formula  space group  system  theory  remark  result  lab value
rock-salt titanium(IV) carbide  Fm-3m, #225  -  PBEsol  -  direction-averaged ω_p 3.586 eV; directionally averaged resistivity–mean free path product 23.57 10⁻¹⁶ Ω m²  -
antiperovskite CLa3Pb  -  -  PBEsol  -  direction-averaged ω_p 2.813 eV; directionally averaged resistivity–mean free path product 26.23 10⁻¹⁶ Ω m²; Poisson's ratio (Hill) 0.233; polycrystalline longitudinal elastic wave velocity v_l 3.966 km s⁻¹; transverse wave speed c_T in a polycrystalline solid 2.339 km s⁻¹; Debye temperature from elastic constants 255.4 K  -
intermetallic Li3Cu  Pm-3m, #221  -  PBE  -  direction-averaged ω_p 5.994 eV; directionally averaged resistivity–mean free path product 10.97 10⁻¹⁶ Ω m²; Poisson's ratio (Hill) 0.304; polycrystalline longitudinal elastic wave velocity v_l 4.319 km s⁻¹; transverse wave speed c_T in a polycrystalline solid 2.292 km s⁻¹; Debye temperature from elastic constants 308.2 K  -
Ni  Fm-3m  -  PBEsol  doubtful  direction-averaged ω_p 7.419 eV  plasma energy = 4.9 eV
intermetallic MoNb  P4/mmm, #123  -  LDA  -  direction-averaged ω_p 8.573 eV; intraband plasma frequency ω_p (E ∥ ab) 8.421 eV; unscreened plasma frequency along c 8.869 eV; directionally averaged resistivity–mean free path product 5.841 10⁻¹⁶ Ω m²; ab-plane ρ × λ 6.026 10⁻¹⁶ Ω m²; ρ_0 × λ (∥ c) 5.503 10⁻¹⁶ Ω m²  -
TaGa3  I4/mmm  at 3 GPa  PBE  doubtful  direction-averaged ω_p 2.591 eV; intraband plasma frequency ω_p (E ∥ ab) 2.591 eV; unscreened plasma frequency along c 2.591 eV; ab-plane ρ × λ 41.51 10⁻¹⁶ Ω m²  -
hcp elemental cadmium  -  -  PBE  doubtful  direction-averaged ω_p 8.266 eV; directionally averaged resistivity–mean free path product 10.10 10⁻¹⁶ Ω m²; ab-plane ρ × λ 10.10 10⁻¹⁶ Ω m²  -
B2 AlIr  -  pressure: 8 GPa  PBE  -  direction-averaged ω_p 4.390 eV; directionally averaged resistivity–mean free path product 23.05 10⁻¹⁶ Ω m²  -
AgSn2  R-3m  -  PBE  -  direction-averaged ω_p 8.894 eV; intraband plasma frequency ω_p (E ∥ ab) 9.099 eV; unscreened plasma frequency along c 8.471 eV; directionally averaged resistivity–mean free path product 7.724 10⁻¹⁶ Ω m²; ab-plane ρ × λ 7.371 10⁻¹⁶ Ω m²; ρ_0 × λ (∥ c) 8.543 10⁻¹⁶ Ω m²  -
intermetallic Co2ZrV2  I4/mmm, #139  -  PBEsol  doubtful  direction-averaged ω_p 2.294 eV; intraband plasma frequency ω_p (E ∥ ab) 2.504 eV; unscreened plasma frequency along c 1.800 eV  -
intermetallic TlIn2  P6/mmm, #191  -  PBEsol  -  direction-averaged ω_p 8.048 eV; intraband plasma frequency ω_p (E ∥ ab) 8.167 eV; unscreened plasma frequency along c 7.804 eV; directionally averaged resistivity–mean free path product 9.396 10⁻¹⁶ Ω m²; ab-plane ρ × λ 9.024 10⁻¹⁶ Ω m²; ρ_0 × λ (∥ c) 10.24 10⁻¹⁶ Ω m²  -
CoCuAl2  P4/mmm  -  PBEsol  doubtful  direction-averaged ω_p 5.449 eV; intraband plasma frequency ω_p (E ∥ ab) 5.122 eV  -
intermetallic Pt2CuAl  I-4m2, #119  constrained to the Ag2CuAl lattice  PBEsol  doubtful  direction-averaged ω_p 5.614 eV; intraband plasma frequency ω_p (E ∥ ab) 4.674 eV  -
BaPd2P2  P4/mmm  -  PBEsol  -  direction-averaged ω_p 4.238 eV; intraband plasma frequency ω_p (E ∥ ab) 4.734 eV; unscreened plasma frequency along c 3.011 eV; directionally averaged resistivity–mean free path product 21.94 10⁻¹⁶ Ω m²; ab-plane ρ × λ 17.82 10⁻¹⁶ Ω m²; ρ_0 × λ (∥ c) 40.80 10⁻¹⁶ Ω m²  -
VSe2  P-3m1  -  PBE+D3(BJ)  not the ground state; doubtful  direction-averaged ω_p 3.438 eV; unscreened plasma frequency along c 2.091 eV; ρ_0 × λ (∥ c) 38.42 10⁻¹⁶ Ω m²  -
intermetallic CdAu3  Pm-3m, #221  -  PBE  -  direction-averaged ω_p 8.314 eV; directionally averaged resistivity–mean free path product 9.161 10⁻¹⁶ Ω m²  -
BSc3Tl  Pm-3m, #221  -  PBE  -  direction-averaged ω_p 2.627 eV; directionally averaged resistivity–mean free path product 17.86 10⁻¹⁶ Ω m²; Poisson's ratio (Hill) 0.212; polycrystalline longitudinal elastic wave velocity v_l 5.154 km s⁻¹; transverse wave speed c_T in a polycrystalline solid 3.116 km s⁻¹; Debye temperature from elastic constants 373.8 K  -
L12 PdCu3  Pm-3m  on the lattice of AuCu3  PBEsol  -  direction-averaged ω_p 6.814 eV; directionally averaged resistivity–mean free path product 8.189 10⁻¹⁶ Ω m²; Poisson's ratio (Hill) 0.344; polycrystalline longitudinal elastic wave velocity v_l 4.550 km s⁻¹; transverse wave speed c_T in a polycrystalline solid 2.219 km s⁻¹; Debye temperature from elastic constants 317.1 K  unstrained PdCu3 (Fm-3m): Debye temperature = 323 K (calorimetric, disordered)
β1-trinickel silicide  -  -  PBE  -  direction-averaged ω_p 1.785 eV; directionally averaged resistivity–mean free path product 25.09 10⁻¹⁶ Ω m²; Poisson's ratio (Hill) 0.287; polycrystalline longitudinal elastic wave velocity v_l 6.690 km s⁻¹; transverse wave speed c_T in a polycrystalline solid 3.654 km s⁻¹; Debye temperature from elastic constants 549.2 K  -
AlB2Cr2 MAB phase  -  -  PBE  -  direction-averaged ω_p 3.475 eV; directionally averaged resistivity–mean free path product 12.72 10⁻¹⁶ Ω m²  -
NiTe2  P-3m1  on the lattice of PtTe2  rev-vdW-DF2  doubtful  direction-averaged ω_p 4.506 eV; intraband plasma frequency ω_p (E ∥ ab) 4.668 eV  -
intermetallic PtNiCu3  P3m1, #156  constrained to the PtNiAl3 lattice  PBEsol  -  direction-averaged ω_p 3.591 eV; intraband plasma frequency ω_p (E ∥ ab) 3.002 eV; unscreened plasma frequency along c 4.545 eV; directionally averaged resistivity–mean free path product 13.95 10⁻¹⁶ Ω m²; ab-plane ρ × λ 15.40 10⁻¹⁶ Ω m²; ρ_0 × λ (∥ c) 11.74 10⁻¹⁶ Ω m²  -
intermetallic TiRh3  Pm-3m, #221  -  PBE  -  direction-averaged ω_p 5.960 eV; directionally averaged resistivity–mean free path product 6.979 10⁻¹⁶ Ω m²; Poisson's ratio (Hill) 0.269; polycrystalline longitudinal elastic wave velocity v_l 6.206 km s⁻¹; transverse wave speed c_T in a polycrystalline solid 3.489 km s⁻¹; Debye temperature from elastic constants 476.8 K  Debye temperature = 526 K (calorimetric)
elemental bismuth-I  -  -  LDA  -  direction-averaged ω_p 2.091 eV; intraband plasma frequency ω_p (E ∥ ab) 2.264 eV  -
LuTl3  Pm-3m  -  PBE  -  direction-averaged ω_p 6.649 eV; directionally averaged resistivity–mean free path product 10.65 10⁻¹⁶ Ω m²; Poisson's ratio (Hill) 0.373; polycrystalline longitudinal elastic wave velocity v_l 2.246 km s⁻¹; transverse wave speed c_T in a polycrystalline solid 1.012 km s⁻¹; Debye temperature from elastic constants 113.4 K  -
Ca3GeP  Pm-3m, #221  -  PBE  -  direction-averaged ω_p 2.289 eV; directionally averaged resistivity–mean free path product 21.30 10⁻¹⁶ Ω m²; Poisson's ratio (Hill) 0.245; polycrystalline longitudinal elastic wave velocity v_l 5.221 km s⁻¹; transverse wave speed c_T in a polycrystalline solid 3.034 km s⁻¹; Debye temperature from elastic constants 318.0 K  -
AuCu3-type lanthanum tristannide  -  -  PBE  -  direction-averaged ω_p 6.803 eV; directionally averaged resistivity–mean free path product 9.870 10⁻¹⁶ Ω m²  -
CsCl-type YZn  -  -  PBEsol  -  direction-averaged ω_p 4.169 eV; directionally averaged resistivity–mean free path product 10.02 10⁻¹⁶ Ω m²  -